Calculated properties

With r²SCAN, we obtain for the (100) surface of tetragonal YFePdSi2 (I-4m2) (t_film = 7.9 Å) a net magnetic moment of 0.37 μB per atom.
With rev-vdW-DF2, we obtain for monoclinic Zr2TiVTe8 (C2/m) a net magnetic moment of 0.11 μB per atom.
With r²SCAN, we obtain for monoclinic TiRh2Fe (C2/m) (remark: doubtful: it relaxed to a cell whose proportions differ from the given one's by over 8%) a net magnetic moment of 0.93 μB per atom.
With HSE, we obtain for the (11-20) surface of rhombohedral YFeGe2 (R-3m) (t_film = 6.0 Å) (remark: not the ground state) a net magnetic moment of 0.60 μB per atom.
Calculations on monoclinic FePd3Au (C2/c) with GGA-PBEsol yield a net magnetic moment of 0.78 μB per atom.
Calculations on NbWCo6 (Pmm2) with GGA-PBEsol yield a net magnetic moment of 0.31 μB per atom.
With AM05+U, we obtain for GdPd4In (F-43m) a net magnetic moment of 1.18 μB per atom.
With r²SCAN, we obtain for a (001) film of AgFeO2 (about 10 Å thick (on the ordered crystal's own axes)) a net magnetic moment of 1.15 μB per atom.
Calculations on orthorhombic NiPdAuZn (Pmmm) with GGA-PBEsol yield a net magnetic moment of 0.06 μB per atom.
Calculations on SmCo2Si2 (I4/mmm) with PBEsol+SOC yield a net magnetic moment of 1.12 μB per atom.
With OFR2, we obtain for Co3TlInO8 (Cm) a net magnetic moment of 0.08 μB per atom.
Calculations on tetragonal PrIr2Ge2 (P4/nmm) with GGA-PBEsol yield a net magnetic moment of 0.41 μB per atom.
Calculations on the (100) surface of LuFe2Si2 (I4/mmm) (7.7 Å film) with HSE12s yield a net magnetic moment of 1.08 μB per atom.
With optB86b-vdW+SOC, we obtain for hexagonal UHg2 (P6/mmm) a net magnetic moment of 1.01 μB per atom.
Calculations on the (100) surface of tetragonal Ba2TbNbO6 (I4/m) (t_film = 11.9 Å) with GGA-PBEsol yield a net magnetic moment of 0.60 μB per atom.
Calculations on the (110) surface of V2Au3 (P4/nmm) (7.0 Å film) with GGA-PBEsol (remark: not the ground state; doubtful: the cells may be in different spin or electronic states, so their differences needn't come from the stated change) yield a net magnetic moment of 0.55 μB per atom.
Calculations on the (010) surface of monoclinic Sr2UCu2S5 (C2/m) (t_film = 3.9 Å) with GGA-PBEsol yield a net magnetic moment of 0.20 μB per atom.
Calculations on the (10-11) surface of rhombohedral Zr6Fe7 (R-3m) (t_film = 12.7 Å) with r²SCAN yield a net magnetic moment of 0.93 μB per atom.
Calculations on the (110) surface of Co3CuAl2 (P4mm) (3.9 Å film) with r²SCAN+rVV10 yield a net magnetic moment of 0.81 μB per atom.
Calculations on the (100) surface of PuOs2Si2 (I4/mmm) (8.2 Å film) with r²SCAN yield a net magnetic moment of 0.96 μB per atom.
With DFT-LDA, we obtain for cubic Pu4Bi3Sb (Pm-3m) a net magnetic moment of 2.52 μB per atom.
With GGA-PBEsol, we obtain for triclinic Hf2FeCoNi5 (P-1) a net magnetic moment of 0.34 μB per atom.
Calculations on the (101) surface of CoAg2Cu2 (I4/mmm) (8.1 Å film) with GGA-PBEsol yield a net magnetic moment of 0.32 μB per atom.
Calculations on the (110) surface of Ba2YOsO6 (Fm-3m) (11.8 Å film) with HSE (remark: not the ground state) yield a net magnetic moment of 0.30 μB per atom.
Calculations on Rh4Co (C2/m) with r²SCAN yield a net magnetic moment of 0.57 μB per atom.
Calculations on a (110) thin film of LaPtAs (film thickness ~7 Å, plane indexed on the ordered lattice, Gd replacing the outermost La atoms) with HSE yield a net magnetic moment of 0.93 μB per atom.
With r²SCAN, we obtain for the (100) surface of tetragonal Y2MnAsO8 (I-4m2) (t_film = 3.5 Å) a net magnetic moment of 0.17 μB per atom.
With r²SCAN, we obtain for the (110) surface of tetragonal Co4Pt5Ni (P4/mmm) (t_film = 5.7 Å) a net magnetic moment of 1.19 μB per atom.
Calculations on the (10-11) surface of hexagonal ScCr6Ge6 (P6/mmm) (t_film = 7.6 Å) with r²SCAN+rVV10 (remark: doubtful: the cells may be in different spin or electronic states, so their differences needn't come from the stated change) yield a net magnetic moment of 0.55 μB per atom.
Calculations on the (110) surface of MgVO3 (Cmcm) (18.6 Å film) with HSE yield a net magnetic moment of 0.20 μB per atom.
Calculations on Fe8Ir (I4/mmm) with r²SCAN yield a net magnetic moment of 2.50 μB per atom.
Calculations on the (11-20) surface of Ba2PtNi (R3m) (6.5 Å film) with r²SCAN yield a net magnetic moment of 0.26 μB per atom.